DFT results

Compound; Symmetry; Theory; D(E) averaged from about 0.4 eV below to about 0.4 eV above E_F [states/eV per atom]
Ba2MgCdAu4Zn4; C2/m; r2SCAN+rVV10; 0.420